With HSE06@PBE, we obtain for monoclinic BaCaMg₄As₄ (space group P2/m) (-1.6% (001) biaxial strain) a theoretical band gap of 1.63 eV. With PBEsol, we obtain for ZrNb2C3 (space group P-3m1) an energy of formation of -0.76 eV/atom. With PBEsol, we obtain for trigonal PdNiIn₃ (space group P3m1) (+1.5% axial strain in the [0001] direction) a volume of 18.6 Å³/atom. With PBE0, we obtain for rhombohedral InAlSb₂ (space group R3m) a theoretical band gap of 1.91 eV. With optB88-vdW, we obtain for trigonal MoVS₂Se₂ (space group P3m1) a density of states within about 0.4 eV of the Fermi level of 0.305 states/eV per atom, a spin polarisation near the Fermi level of -22.28 % and a largest spin moment on one atom of 0.864 μB. Calculations on tetragonal InScAl₂O₆ (space group I-42m) with mBJ yield a theoretical band gap of 3.49 eV. Calculations on monoclinic RuRh (space group C2) (P = 8 GPa) with PBE yield a density of states within about 0.2 eV of the Fermi level of 0.927 states/eV per atom. Calculations on tetragonal YGaN₂ (space group P-4m2) (at the lattice parameters of InGaN₂) with r²SCAN yield a theoretical band gap of 1.00 eV.